Calculated properties

Within HSE06, CaNi2Pd2Al6 (Amm2) is found to have a density of states within about 0.4 eV of the Fermi level of 0.308 states/eV per atom. Within r2SCAN, BaCo2GaAs (Cmme) (no spin) is found to have a density of states within about 0.4 eV of the Fermi level of 0.638 states/eV per atom. Within r2SCAN, Sc4Ru3Pd (P4/mmm) is found to have a density of states within about 0.4 eV of the Fermi level of 0.561 states/eV per atom. Within TASK, Mg3W2N6 (I4/mmm) is found to have a density of states within about 0.4 eV of the Fermi level of 0.059 states/eV per atom. Within r2SCAN, Ti2Ni2SiGe (P21/m) (at 8 GPa) (remark: doubtful: the average over energy may be far from the value at the Fermi level itself, and can even change the other way) is found to have a density of states within about 0.4 eV of the Fermi level of 0.448 states/eV per atom. PbAsSe (Pnna) was studied in revTPSS, where its density of states within about 0.4 eV of the Fermi level equals 0.396 states/eV per atom. Within WC, HgFeC4N4S4 (I-4) is found to have a density of states within about 0.4 eV of the Fermi level of 0.198 states/eV per atom, a spin polarisation near the Fermi level of -99.97 % and a largest spin moment on one atom of 3.291 μB. CV2 (Pbcn) (at 10 GPa) was studied in PBEsol, where its density of states within about 0.4 eV of the Fermi level equals 0.631 states/eV per atom. Within r2SCAN, In4Al2N3P3 (P3m1) (on the lattice of In4Al2N3As3) is found to have a density of states within about 0.4 eV of the Fermi level of 0.076 states/eV per atom. Cu2GaBSe4 (Ama2) was studied in PBEsol, where its density of states within about 0.4 eV of the Fermi level equals 0.114 states/eV per atom. HfMn2Ni9 (P4/mmm) was studied in PBEsol, where its density of states within about 0.4 eV of the Fermi level equals 0.952 states/eV per atom, its spin polarisation near the Fermi level equals 16.34 %, its shear modulus (Hill average) equals 97.42 GPa, its Young's modulus (Hill average) equals 251.4 GPa, its elastic constant C11 equals 285.8 GPa and its elastic constant C12 equals 150.1 GPa. Within rev-vdW-DF2, Hf3TaS5Te3 (P3m1) is found to have a density of states within about 0.4 eV of the Fermi level of 0.363 states/eV per atom.